First-principles data

Compound	Space group	System	Functional	ΔE_sub [eV]
CoGaGe	Pnma	Fe_Co center, 1 out of 8	DFT-PBEsol	0.26